According to HSEsol, thallium cadmium triiodide (TlCdI3) in No. 62 has a formation energy per atom of -0.69 eV per atom. According to r2SCAN+rVV10, SiAs2S4 in P-421m has a crystallographic density Dx of 2.85 g/cc, a decomposition energy (negative if stable) of 64 meV atom⁻¹ and a cohesive energy per atom of 3.67 eV per atom.